rev-vdW-DF2 gives the surface reaction HCHO_ads → CH<sub>2</sub>_ads + O_ads on single-crystal Rh(111) (remark: not checked against measurements) a reaction energy (each species adsorbed separately) of -0.33 eV.